Crystal	Space group	Case	Method	Result
Ga7Te10 (gallium telluride)	R32, No. 155	Ni_Ga	the study of a defect (r²SCAN+rVV10, along one configuration coordinate)	FWHM of the defect emission band at room temperature 0.33 eV; Huang-Rhys factor of the defect 47.6
intermetallic Mg4In	I4/m, No. 87	-	r²SCAN	ΔE_f -0.1 eV/atom
Mg16Ti7SiO32	C2, No. 5	-	r²SCANh	density ρ 3.57 g/cm³; energy above the lowest-energy combination of other phases 22 meV atom⁻¹
K2TeO3	P-3, No. 147	-	r²SCAN	ΔE_f -1.6 eV/atom
CdIn2GeAs4	I-4, No. 82	-	r²SCAN	net magnetic moment μ 0.0 μ_B/atom
CsBaFe4As4 (cesium barium iron arsenide)	P4/mmm, No. 123	(001) slab	r²SCAN	E_surf 0.3 J m-2
intermetallic Zr2CoNi	Fm-3m, No. 225	-	r²SCAN	K_0 136 GPa
Ba7Sn(BO3)6	R-3, No. 148	-	r²SCAN	ΔE_f -2.9 eV/atom
SnGeO4	Cmmm	neutral O vacancy	r²SCAN	change in total cell magnetization due to one vacancy 0.00 Bohr magnetons
cubic Laves phase HfW2(100) surface	-	-	r²SCAN	E_surf 3.5 J m-2
Cu2ZnGeTeS3	Cm, No. 8	Os_Cu	the study of a defect (r²SCAN, against HSE06's band edges)	formation energy of the defect with the Fermi level at mid-gap, under growth conditions that favour it 3.03 eV
Sc3SnB (scandium tin boride)	Pm-3m, No. 221	(210) slab	r²SCAN	E_surf 1.8 J m-2
InGa2N3	Cmc21	-	HSE	calculated smallest direct band-gap energy E_g,dir 2.16 eV; calculated band gap with SOC 2.16 eV
intermetallic LaPd2Au(012) surface	Pmma, No. 51	-	r²SCAN	electron work function 3.7 eV
ordered GeTe0.2Se0.8(31-2) surface	C2/m, No. 12	-	r²SCAN+rVV10	E_surf 0.3 J m-2
Pd	-	-	r²SCAN	mean formation energy of a set of vacancies 1.24 eV